Computed values

With WC, we obtain for 2H-CuGaO2 in P63/mmc a mean electron effective mass of 0.45 m_e.
With PBEsol+SOC, we obtain for LiI in P63/mmc (remark: doubtful: it includes the strain energy of another functional's geometry) an energy relative to the rocksalt structure of -0.78 meV/atom.
Calculations on Nowotny–Juza LiZnP (P = 4 GPa) with PBEsol+D3(BJ) yield a mean electron effective mass of 0.31 m_e.
Calculations on Hf<sub>2</sub>CO in P-3m1 with GGA-PBEsol yield a density of 13.38 g/cm³, a mean distance to the nearest neighbour of 2.260 Å, a lattice constant a of 3.158 Å, a lattice constant c of 5.533 Å and a mean distance from the O site to its 6 nearest neighbours of 2.350 Å.